When a full inhibitor layer of bis(dimethylamino)dimethylsilane (bound by SiMe2(NMe2)2 + H* → SiC4H12N* + C2H7N) on SiOCH model surface of methylated a-SiO₂ (2.8 Si-CH₃/nm², 1.4 OH/nm²) (1.45 nm² supercell, coverage of 0.7 molecules/nm²) is calculated with r2SCAN+rVV10 (remark: another form might fill its gaps; one patch of a glass that a learned potential made; the slab may have a lower form), the energy of the highest occupied electronic state of the slab with respect to the vacuum level is -5.03 eV and the lowest unoccupied level of the slab relative to vacuum is -1.20 eV. We ran r2SCAN+rVV10 on the etch step (*Si)2(*SiCl)SiCl → the surface without it + SiCl2(g) (SiCl2 leaving, with its neighbour's Cl; biaxially strained by -2%) on Si(100)-(2×1), with one Cl on each dimer atom (1.14 nm² cell) (remark: for the first to leave a perfect terrace; its k-points omit Γ, so the gap may be too wide) and found that its slab HOMO energy vs. vacuum after reaction, with any gas-phase product removed is -6.00 eV and its bottom of the slab's unoccupied states relative to vacuum at the end of the step, with any evolved gas removed is -5.09 eV. When the etch step (*N)2(*NH)SiF + HF(g) + HF(g) → (*N)(*NH)SiF2 + *NH + HF(g) (HF breaking the Si-N back bond (to *N), with a second HF as the proton's relay) on β-Si₃N₄(0001) with surface group densities of 6.0 nm⁻² for OH and 6.0 nm⁻² for NH (A_cell = 1.50 nm²) is calculated with r2SCAN+rVV10 (remark: one edge is a state of the slab's back; the surface is metastable, as it has a lower form), the slab HOMO energy vs. vacuum before the reaction step is -6.56 eV, the vacuum-aligned LUMO level of the starting slab is -1.94 eV, the slab HOMO energy vs. vacuum after reaction, with any gas-phase product removed is -6.57 eV and the bottom of the slab's unoccupied states relative to vacuum at the end of the step, with any evolved gas removed is -1.93 eV. When amorphous HfO₂ with 6.7 OH/nm² after adsorption of 3.3 HCl/nm² (1.20 nm² slab cell) is calculated with r2SCAN+rVV10 (remark: a rebuilt layer, which a real surface needn't reach; one patch of a glass that a learned potential made), the valence band edge of the slab, referenced to the vacuum level is -6.71 eV and the LUMO energy of the slab with respect to the vacuum level is -2.31 eV. We ran HSE06//r2SCAN+rVV10 on the pristine monoclinic ZrO₂(1̄11) slab after adding 3.0 HCl per nm² as adsorbate (1.33 nm² slab cell) and found that its valence band edge of the slab, referenced to the vacuum level is -8.01 eV and its LUMO energy of the slab with respect to the vacuum level is -2.93 eV. We ran r2SCAN+rVV10 on originally adsorbate-free Ge(100) with buckled dimer rows in p(2×2) order, with 7.8 H nm⁻² added by adsorption (1.28 nm² slab cell) (remark: a rebuilt layer, which a real surface needn't reach; this method missed its lab check on level shifts) and found that its valence band edge of the slab, referenced to the vacuum level is -4.93 eV and its LUMO energy of the slab with respect to the vacuum level is -3.41 eV.